Simulation summary

Crystal, Symmetry, Case, Method, Substitutional energy [eV]
orthorhombic Ge1 O1 Sr3, "Imma, orthorhombic", "bismuth replacing germanium, on 1 of 8 sublattice sites", DFT-r2SCAN, -0.50
rhombohedral Al5 As3 Ga2 P4, "R3m, rhombohedral", "silicon replacing phosphorus (site 3 of 4), on 1 of 16 sublattice sites", SevenNet-0 (machine-learned potential), 1.74
Cd3HgTe4, I-42m, "Bi substituting for Te, 1 in 16", MACE-MPA-0 (machine-learned potential), 1.26
trigonal C3 Ta2 Ti1 V3, "P3m1, trigonal", "manganese replacing vanadium (site 1 of 3), on 1 of 12 sublattice sites", DFT-PBEsol, 0.54